{"formula": "amorphous InGaZnO4 generated with a cooling rate of 3 K/ps", "case": "O atom (bonded to 1 In and 2 Ga; to 1 In, 2 Ga and 1 Zn without the defect; 2.63 Å from the defect) at interstitial H (charge -1; as H on metal; nearest metals Zn at 1.6 Å, In at 1.8 Å, In at 3.4 Å, In at 3.4 Å and Zn at 3.4 Å)", "xc": "LAK on r²SCAN geometries", "remark": "such values missed their lab check; a learned potential made the glass; usually not the lowest form at this charge; includes a lasting rearrangement of the glass", "C_Q (e²qQ/h) of ¹⁷O [MHz]": 4.11}